When an O atom (neighbours Ga at 1.81 Å (which has 4 O), In at 2.13 Å (6 O), In at 2.20 Å (5 O), In at 2.63 Å (5 O); 2.5 Å from the defect) at an O vacancy (charge 0; the missing O was bonded to 2 In and 1 Ga; nearest metals Ga at 1.5 Å, In at 1.8 Å, In at 2.4 Å, Zn at 3.2 Å and Zn at 3.2 Å) in a-InGaZnO$_4$ (cooling rate 3 K/ps) is calculated with HSE06 on r²SCAN geometries (remark: such values missed their lab check; a learned potential made the glass), the ¹⁷O NMR quadrupolar coupling parameter C_Q is 3.88 MHz and the quadrupolar asymmetry parameter η$_Q$ is 0.79.